Ir(CH2CHCH2)3(ads) → Ir(CH2CHCH2)2(CH2CCH2)(ads) + H(ads) on Ir(111) at a CH2CHCH2 precoverage of 1.9 nm⁻², 1.61 nm² cell
functional: r2SCAN+rVV10//rev-vdW-DF2
remark: the same calculation in rev-vdW-DF2 missed its lab check on clean surfaces' barriers
activation energy (Ea) relative to the adsorbed reactant state: 0.31 eV